Relaxed structures from a DFT study of Cr on Ga's site at the perfect screw dislocation in GaAs (F-43m)

They can include metastable forms and reference structures, such as a clean host or a free molecule. Learned potentials proposed many of the starting structures, and made any amorphous part.

The defect in the dipole's cell (As288CrGa287, net moment 3 μB), relaxed in r2SCAN:
576
Lattice="21.2493 -19.6576 2.0034 20.655 19.6576 -2.0062 0 0 16.0337" pbc="T T T"
Ga 30.107 10.234 -0.982
As 27.778 9.464 -0.765
Ga 13.838 6.891 -0.673
As 13.841 9.346 -0.744
As 25.468 6.183 -0.563
Ga 16.155 10.181 -0.597
Ga 23.125 10.261 -0.571
As 16.151 12.636 -0.563
Ga 25.43 13.556 -0.6
As 18.511 6.125 -0.501
Ga 20.822 6.965 -0.486
As 20.81 9.421 -0.531
As 23.114 12.717 -0.512
Ga 18.46 13.477 -0.477
Ga 18.542 3.673 -0.354
As 18.435 15.931 -0.332
Ga 20.736 16.784 -0.302
Ga 16.43 0.382 -0.038
Ga 23.263 0.44 -0.04
Ga 40.724 0.401 0.021
As 20.658 19.233 -0.037
Ga 5.788 0.481 0.109
Ga 30.148 0.676 0.26
As 25.715 -3.643 0.402
Ga 14.123 -2.953 0.384
As 5.688 2.921 0.383
Ga 35.984 3.612 0.407
Ga 28.031 -2.784 0.5
As 33.681 2.735 0.559
Ga 8.003 3.695 0.62
As 11.854 -3.882 0.692
As 8.009 6.161 0.735
As 30.398 -6.941 0.845
Ga 11.811 -6.297 0.768
Ga 31.292 6.957 0.89
As 10.333 9.402 0.986
As 31.292 9.414 0.972
As 9.46 -6.969 1.112
Ga 10.328 6.941 1.066
Ga 32.702 -6.129 1.198
Ga 28.969 3.823 1.247
As 28.948 6.249 1.203
Ga 12.663 10.18 1.21
As 32.675 -3.64 1.289
As 12.728 2.785 1.334
Ga 26.616 10.276 1.284
As 15.017 6.092 1.377
Ga 24.303 6.997 1.449
As 17.323 9.38 1.425
As 24.296 9.453 1.417
As 26.616 12.738 1.357
Ga 14.976 13.455 1.425
Ga 7.041 -2.768 1.523
Ga 15.032 3.634 1.525
As 21.991 6.156 1.527
Ga 17.332 6.924 1.478
Ga 19.636 10.218 1.474
As 19.624 12.673 1.522
Ga 21.934 13.514 1.517
As 4.74 -3.641 1.579
Ga 35.012 -2.915 1.58
As 26.673 2.919 1.589
As 10.714 -0.568 1.661
As 19.713 2.852 1.688
Ga 22.015 3.701 1.673
As 21.898 15.967 1.673
As 34.855 -0.47 1.899
Ga 12.947 0.369 1.921
As 17.507 -0.452 2.031
As 24.393 -0.39 2.026
Ga 2.282 0.437 1.999
Ga 19.8 0.405 1.981
Ga 37.192 0.374 1.999
Ga 26.676 0.457 1.975
As 6.959 -0.333 2.092
As 20.006 -16.806 2.284
Ga 22.309 -15.954 2.303
As 22.202 -3.687 2.298
Ga 17.571 -2.903 2.28
Ga 24.507 -2.837 2.342
As 22.283 -13.5 2.441
As 19.923 -6.986 2.444
As 15.27 -3.751 2.405
As 37.163 2.817 2.37
Ga 4.533 3.729 2.405
Ga 17.626 -12.742 2.484
Ga 24.595 -12.663 2.517
As 17.619 -10.283 2.538
As 24.592 -10.205 2.549
Ga 19.933 -9.443 2.491
Ga 15.28 -6.204 2.538
Ga 22.233 -6.142 2.451
As 15.311 -13.582 2.577
As 26.907 -6.906 2.614
As 29.242 -3.622 2.644
Ga 10.612 -2.915 2.611
Ga 26.905 -9.362 2.683
As 9.176 3.012 2.722
Ga 32.481 3.606 2.684
Ga 12.967 -9.475 2.752
As 12.969 -7.026 2.769
Ga 29.238 -6.098 2.794
As 32.47 6.08 2.816
Cr 29.891 0.443 2.892
Ga 30.111 10.245 3.03
Ga 9.076 0.607 3.067
As 30.155 2.867 3.144
As 11.522 6.109 3.139
As 33.913 -7.024 3.193
Ga 8.288 -6.102 3.182
Ga 11.525 3.641 3.232
Ga 31.532 -2.864 3.35
Ga 13.84 6.919 3.337
Ga 27.784 7 3.261
As 13.83 9.381 3.265
As 27.784 9.457 3.26
As 8.314 -3.631 3.357
As 25.467 6.187 3.448
Ga 16.15 10.192 3.41
Ga 23.12 10.252 3.437
As 16.141 12.649 3.442
Ga 25.426 13.546 3.401
As 18.504 6.113 3.506
Ga 20.816 6.957 3.521
As 20.807 9.413 3.476
As 23.112 12.708 3.494
Ga 18.453 13.485 3.532
As 36.212 -3.748 3.559
Ga 3.544 -2.835 3.642
As 16.219 2.811 3.59
Ga 25.489 3.732 3.577
Ga 38.515 -2.903 3.688
As 23.185 2.888 3.697
Ga 18.53 3.658 3.655
As 18.423 15.94 3.677
Ga 20.725 16.791 3.71
As 38.444 -0.452 3.935
As 3.387 -0.396 3.985
As 20.963 -0.425 4.009
Ga 16.267 0.372 3.974
Ga 23.24 0.441 3.988
Ga 33.848 0.392 4.048
Ga 40.74 0.402 3.993
As 20.635 19.239 3.983
As 13.938 -0.482 4.073
As 27.891 -0.385 4.055
Ga 5.654 0.438 4.072
As 23.48 -16.772 4.283
Ga 18.821 -16.001 4.318
As 18.736 -3.728 4.298
Ga 21.036 -2.874 4.273
Ga 18.758 -6.182 4.442
As 25.666 -3.668 4.415
Ga 14.078 -2.927 4.391
As 31.583 -0.502 4.383
As 5.71 2.906 4.393
Ga 35.983 3.636 4.439
As 18.798 -13.545 4.467
As 25.761 -13.475 4.528
Ga 21.11 -12.702 4.454
As 21.099 -10.246 4.498
Ga 23.413 -9.409 4.537
As 16.45 -7.025 4.527
As 23.399 -6.953 4.482
Ga 27.965 -2.826 4.515
Ga 14.139 -12.773 4.629
Ga 16.453 -9.48 4.56
Ga 25.713 -6.122 4.577
As 33.672 2.802 4.618
Ga 28.074 -12.656 4.701
As 14.141 -10.318 4.704
As 28.075 -10.203 4.71
As 11.744 -3.663 4.678
Ga 7.998 3.832 4.681
Ga 11.758 -6.149 4.77
As 7.987 6.254 4.759
Ga 30.401 -9.424 4.94
As 30.406 -6.968 4.86
Ga 31.278 6.918 4.884
As 10.337 9.412 4.998
As 31.284 9.384 4.972
As 9.45 -6.949 5.13
Ga 10.333 6.954 5.073
Ga 32.754 -6.28 5.187
As 28.968 6.103 5.198
Ga 12.663 10.188 5.248
As 32.791 -3.856 5.26
Ga 28.981 3.613 5.272
Ga 26.604 10.283 5.288
As 12.722 2.735 5.372
As 15.012 6.075 5.381
As 17.321 9.376 5.428
As 24.291 9.449 5.426
As 26.6 12.736 5.368
Ga 14.978 13.45 5.446
Ga 7.06 -2.812 5.497
Ga 15.029 3.61 5.541
As 21.985 6.156 5.535
Ga 17.327 6.917 5.486
Ga 24.296 6.992 5.458
Ga 19.636 10.217 5.479
As 19.627 12.674 5.524
Ga 21.94 13.519 5.521
As 4.746 -3.658 5.578
Ga 35.066 -2.947 5.58
As 26.645 2.9 5.591
Ga 9.042 0.554 5.673
As 19.71 2.85 5.693
Ga 22.013 3.702 5.678
As 21.91 15.975 5.674
As 35.109 -0.498 5.914
As 17.5 -0.461 5.979
As 6.833 -0.391 6.022
As 24.392 -0.397 6.026
Ga 2.276 0.437 6.043
Ga 19.782 0.401 5.959
Ga 37.361 0.379 6.001
Ga 26.676 0.466 5.962
Ga 12.853 0.329 6.136
As 20.004 -16.809 6.286
Ga 22.307 -15.962 6.305
As 22.196 -3.691 6.317
Ga 17.559 -2.91 6.274
As 22.284 -13.508 6.448
As 15.26 -3.763 6.386
Ga 24.497 -2.84 6.365
As 37.19 2.812 6.373
Ga 4.53 3.727 6.387
Ga 17.627 -12.735 6.496
Ga 24.595 -12.668 6.527
Ga 19.932 -9.441 6.504
As 19.92 -6.986 6.459
Ga 15.273 -6.218 6.532
Ga 22.231 -6.146 6.465
As 15.313 -13.566 6.601
As 17.619 -10.279 6.553
As 24.584 -10.214 6.557
As 26.893 -6.94 6.62
As 29.215 -3.675 6.624
Ga 12.956 -9.491 6.724
Ga 26.903 -9.396 6.688
As 12.956 -7.034 6.715
As 9.171 2.868 6.655
Ga 29.214 -6.13 6.798
Ga 10.61 -3.016 6.824
Ga 32.426 3.638 6.765
As 32.456 6.103 6.836
As 31.637 -0.612 6.955
Ga 30.105 10.224 7.03
As 10.698 -0.591 7.085
As 11.507 6.102 7.142
Ga 8.267 -6.11 7.202
Ga 31.56 -3.036 7.171
Ga 11.48 3.639 7.208
Ga 27.781 6.987 7.218
As 27.779 9.442 7.24
As 33.909 -7.015 7.257
As 30.119 2.85 7.302
Ga 13.838 6.892 7.342
As 13.84 9.347 7.27
As 8.271 -3.652 7.398
As 25.467 6.174 7.449
Ga 16.154 10.18 7.419
Ga 23.122 10.261 7.445
Ga 25.428 13.557 7.415
As 18.51 6.124 7.516
Ga 20.821 6.965 7.532
As 20.808 9.421 7.486
As 16.151 12.636 7.451
As 23.112 12.718 7.505
Ga 18.46 13.477 7.539
As 36.212 -3.755 7.593
Ga 3.56 -2.826 7.643
As 16.243 2.817 7.607
Ga 25.487 3.721 7.604
Ga 38.512 -2.906 7.709
As 23.178 2.884 7.703
Ga 18.541 3.671 7.664
As 18.437 15.931 7.683
Ga 20.737 16.784 7.714
Ga 33.799 0.326 7.858
As 38.446 -0.459 7.998
As 3.485 -0.383 7.997
As 20.921 -0.423 8.013
As 27.773 -0.401 8.02
Ga 16.431 0.381 7.979
Ga 23.21 0.436 7.981
Ga 40.729 0.402 8.028
As 20.66 19.233 7.975
As 14.189 -0.505 8.061
Ga 5.789 0.481 8.125
As 23.473 -16.77 8.294
Ga 18.835 -15.991 8.327
As 18.716 -3.723 8.306
Ga 21.017 -2.872 8.281
Ga 29.983 0.555 8.332
As 25.691 -3.665 8.423
Ga 14.122 -2.956 8.4
As 5.688 2.921 8.4
Ga 35.978 3.608 8.434
As 18.805 -13.539 8.474
As 25.763 -13.475 8.54
Ga 21.115 -12.699 8.46
As 21.104 -10.245 8.506
Ga 23.417 -9.407 8.547
As 16.435 -7.017 8.538
As 23.405 -6.953 8.492
Ga 18.747 -6.178 8.452
Ga 28.005 -2.823 8.521
Ga 14.127 -12.75 8.644
Ga 16.443 -9.474 8.571
Ga 25.719 -6.118 8.584
As 33.671 2.735 8.601
Ga 8.004 3.694 8.638
Ga 28.07 -12.636 8.746
As 14.121 -10.287 8.714
As 28.074 -10.187 8.737
As 11.853 -3.885 8.708
Ga 11.809 -6.301 8.784
As 8.009 6.16 8.754
As 30.402 -6.956 8.868
Ga 31.286 6.955 8.907
Ga 30.407 -9.418 8.955
As 10.334 9.399 9.007
As 31.29 9.412 8.988
As 9.458 -6.976 9.127
Ga 10.329 6.938 9.085
Ga 32.715 -6.162 9.215
As 28.942 6.247 9.213
Ga 12.665 10.171 9.23
As 32.707 -3.684 9.301
Ga 28.951 3.825 9.278
Ga 26.617 10.272 9.288
As 12.728 2.784 9.351
As 15.017 6.094 9.394
As 17.322 9.381 9.442
As 24.296 9.451 9.43
As 26.616 12.736 9.367
Ga 14.98 13.449 9.443
Ga 7.04 -2.768 9.54
Ga 15.032 3.635 9.543
As 21.992 6.155 9.543
Ga 17.332 6.924 9.496
Ga 24.305 6.995 9.462
Ga 19.635 10.219 9.491
As 19.622 12.674 9.539
Ga 21.932 13.515 9.534
As 4.738 -3.64 9.595
Ga 35.035 -2.928 9.592
As 26.664 2.903 9.601
As 10.714 -0.569 9.678
As 19.713 2.851 9.706
Ga 22.016 3.7 9.691
As 21.896 15.968 9.692
As 34.908 -0.482 9.904
Ga 12.948 0.369 9.939
As 24.342 -0.398 10.03
Ga 2.283 0.438 10.014
Ga 19.795 0.405 10.009
Ga 26.611 0.438 9.969
Ga 37.229 0.375 10.007
As 17.503 -0.452 10.053
As 6.957 -0.334 10.109
As 20.007 -16.806 10.299
Ga 22.31 -15.954 10.318
As 22.193 -3.693 10.317
Ga 17.569 -2.904 10.3
As 15.268 -3.752 10.423
Ga 24.495 -2.839 10.361
As 37.172 2.815 10.388
Ga 4.534 3.73 10.421
As 22.283 -13.5 10.458
Ga 17.623 -12.744 10.502
Ga 24.594 -12.663 10.534
Ga 19.93 -9.445 10.509
As 19.919 -6.989 10.462
Ga 22.228 -6.146 10.469
As 15.307 -13.585 10.597
As 17.617 -10.286 10.556
As 24.591 -10.206 10.567
As 26.908 -6.908 10.631
Ga 15.278 -6.205 10.556
As 29.265 -3.632 10.645
Ga 10.612 -2.916 10.627
Ga 26.904 -9.363 10.701
As 9.176 3.011 10.74
Ga 32.48 3.642 10.737
Ga 12.964 -9.477 10.769
As 12.967 -7.027 10.786
Ga 29.238 -6.1 10.811
As 32.478 6.107 10.837
Ga 30.039 0.604 10.913
Ga 30.112 10.252 11.044
Ga 9.076 0.606 11.084
As 33.918 -7.036 11.218
Ga 8.288 -6.103 11.195
As 30.133 3.012 11.234
As 11.523 6.108 11.157
Ga 11.525 3.64 11.25
Ga 27.777 7.022 11.267
As 13.83 9.38 11.288
As 27.782 9.473 11.269
As 8.314 -3.632 11.373
Ga 31.575 -2.92 11.351
Ga 13.841 6.919 11.357
Ga 16.15 10.192 11.43
Ga 25.427 13.544 11.415
As 18.505 6.114 11.524
As 25.469 6.188 11.462
Ga 20.818 6.957 11.538
As 20.808 9.413 11.493
Ga 23.122 10.252 11.452
As 16.14 12.648 11.464
As 23.112 12.707 11.51
As 36.221 -3.755 11.579
As 16.22 2.812 11.608
Ga 25.49 3.733 11.588
Ga 18.452 13.485 11.551
Ga 38.521 -2.905 11.706
Ga 3.542 -2.835 11.66
As 23.188 2.888 11.715
Ga 18.532 3.658 11.674
As 18.42 15.941 11.7
Ga 20.723 16.791 11.73
As 27.933 -0.323 11.942
As 38.461 -0.453 11.951
As 3.384 -0.395 12.002
As 20.972 -0.421 12.036
Ga 16.268 0.374 11.996
Ga 23.253 0.44 12.019
Ga 33.918 0.37 12.046
Ga 40.752 0.403 12.009
As 20.633 19.24 12.006
As 13.94 -0.481 12.092
Ga 5.652 0.438 12.089
As 23.481 -16.771 12.299
Ga 18.828 -15.998 12.335
As 18.739 -3.725 12.317
Ga 21.04 -2.871 12.293
As 31.695 -0.583 12.262
As 25.696 -3.637 12.422
Ga 14.079 -2.925 12.409
As 5.709 2.907 12.41
As 18.801 -13.541 12.484
As 25.761 -13.474 12.545
Ga 21.113 -12.697 12.471
As 21.104 -10.24 12.514
As 16.453 -7.019 12.545
As 23.411 -6.94 12.497
Ga 18.761 -6.178 12.461
Ga 28 -2.762 12.485
Ga 35.99 3.636 12.456
Ga 14.147 -12.759 12.648
Ga 16.457 -9.474 12.578
Ga 23.419 -9.398 12.554
Ga 25.725 -6.096 12.589
As 33.688 2.787 12.633
Ga 28.074 -12.654 12.719
As 14.146 -10.308 12.722
As 28.075 -10.202 12.728
As 11.745 -3.66 12.694
Ga 7.997 3.832 12.698
Ga 11.759 -6.145 12.786
As 7.987 6.254 12.776
As 30.408 -6.965 12.878
Ga 31.287 6.949 12.905
Ga 30.4 -9.42 12.958
As 10.336 9.415 13.015
As 31.29 9.408 12.989
As 9.451 -6.943 13.145
Ga 10.333 6.956 13.09
Ga 32.76 -6.291 13.216
As 28.96 6.189 13.226
As 32.8 -3.877 13.289
Ga 28.955 3.734 13.309
Ga 12.662 10.189 13.272
Ga 26.604 10.287 13.305
As 12.722 2.735 13.389
As 15.013 6.075 13.399
As 17.323 9.377 13.446
As 24.292 9.449 13.442
As 26.6 12.739 13.384
Ga 7.06 -2.812 13.513
Ga 17.328 6.918 13.503
Ga 24.299 6.993 13.474
Ga 19.637 10.217 13.496
As 19.628 12.675 13.542
Ga 14.975 13.452 13.468
Ga 21.941 13.518 13.538
As 4.746 -3.659 13.594
Ga 35.07 -2.953 13.597
As 26.653 2.929 13.609
Ga 15.03 3.61 13.559
As 21.988 6.157 13.552
Ga 9.04 0.554 13.69
As 19.714 2.852 13.712
Ga 22.017 3.703 13.695
As 21.91 15.974 13.692
As 35.147 -0.505 13.933
Ga 26.787 0.494 13.943
As 17.508 -0.457 14
As 6.831 -0.391 14.039
As 24.472 -0.373 14.039
Ga 19.794 0.403 13.984
Ga 37.385 0.377 14.021
Ga 2.274 0.437 14.063
Ga 12.852 0.33 14.154
As 20.01 -16.808 14.302
Ga 22.311 -15.959 14.321
As 22.218 -3.677 14.332
Ga 17.564 -2.905 14.293
As 15.264 -3.757 14.403
Ga 24.523 -2.818 14.376
As 37.201 2.812 14.387
Ga 4.53 3.728 14.404
As 22.287 -13.504 14.464
Ga 17.633 -12.73 14.513
Ga 24.597 -12.662 14.543
Ga 19.938 -9.434 14.52
As 19.93 -6.978 14.475
Ga 15.278 -6.211 14.55
Ga 22.242 -6.133 14.48
As 15.32 -13.563 14.617
As 17.626 -10.273 14.569
As 24.589 -10.207 14.574
As 26.9 -6.925 14.632
As 29.221 -3.641 14.624
Ga 12.963 -9.476 14.741
Ga 26.906 -9.383 14.703
As 12.96 -7.023 14.732
As 9.171 2.868 14.671
Ga 29.217 -6.101 14.806
Ga 10.61 -3.014 14.841
As 31.653 -0.564 14.847
Ga 32.45 3.669 14.762
As 32.471 6.127 14.848
As 10.697 -0.589 15.102
Ga 8.268 -6.108 15.219
Ga 31.56 -2.984 15.167
Ga 11.479 3.64 15.225
As 11.507 6.103 15.159
As 33.907 -7.015 15.287
As 30.135 2.933 15.268
Ga 27.776 7.017 15.254
As 8.271 -3.651 15.414
As 36.203 -3.753 15.62
As 16.243 2.818 15.623
Ga 25.488 3.728 15.621
Ga 38.504 -2.905 15.733
Ga 3.56 -2.828 15.66
As 23.184 2.888 15.721
Ga 33.789 0.323 15.845
As 38.44 -0.458 16.032
As 3.485 -0.384 16.016
As 20.958 -0.414 16.03
As 14.189 -0.503 16.077
As 27.89 -0.344 16.065
As 23.473 -16.769 16.312
Ga 18.842 -15.987 16.343
As 18.728 -3.716 16.321
Ga 21.03 -2.864 16.294
As 18.811 -13.535 16.491
Ga 21.12 -12.694 16.477
As 21.11 -10.239 16.522
As 23.416 -6.941 16.508
Ga 18.754 -6.171 16.467
As 25.764 -13.473 16.556
Ga 16.45 -9.465 16.586
Ga 23.422 -9.398 16.564
As 16.443 -7.009 16.554
Ga 25.73 -6.101 16.597
Ga 14.14 -12.734 16.658
As 14.13 -10.274 16.729
Ga 28.071 -12.632 16.762
As 28.075 -10.182 16.752
Ga 30.406 -9.407 16.969
